compound & symmetry & method & remark & formation energy [eV per atom] \\
\hline
trigonal HfTi$_{2}$SnC$_{4}$ & P3m1, trigonal & RPA@r²SCAN & - & -0.04 \\
monoclinic ordered Na$_{0.5}$Li$_{1.5}$BeTe$_{1.5}$S$_{0.5}$ & Cm, monoclinic & DFT-PBEsol & - & -0.78 \\
trigonal Hf$_{2}$Ti$_{2}$O & P$\bar{3}$m1, trigonal & DFT-HSE06 & - & -0.96 \\
rhombohedral ordered In$_{0.75}$Ga$_{0.25}$P$_{0.5}$Sb$_{0.5}$ & R3m, rhombohedral & DFT-HSE06 & - & -0.25 \\
cubic TiNbAl$_{4}$ & F$\bar{4}$3m, cubic & OFR2 & - & -0.34 \\
hexagonal VPdGa & P$\bar{6}$2m, hexagonal & DFT-HSE06 & - & -0.51 \\
hexagonal KGaSi & P$\bar{6}$m2, hexagonal & DFT-PBEsol & - & -0.12 \\
orthorhombic Li$_{4}$CuNCl$_{2}$ & Immm, orthorhombic & DFT-r2SCAN & - & -1.19 \\
triclinic PdPt$_{2}$TeS$_{4}$Se & P1, triclinic & r²SCAN+D3(BJ) & - & -0.41 \\
monoclinic W$_{2}$SnSeS$_{4}$Te & Cm, monoclinic & rVV10 & - & -0.39 \\
orthorhombic V$_{2}$WSi$_{6}$ & C222, orthorhombic & rev-vdW-DF2 & doubtful: it includes the strain energy of another functional's geometry & -0.36 \\
tetragonal ordered NbSi$_{0.75}$Ge$_{0.25}$Te & I$\bar{4}$2m, tetragonal & DFT (LDA) & - & -0.51 \\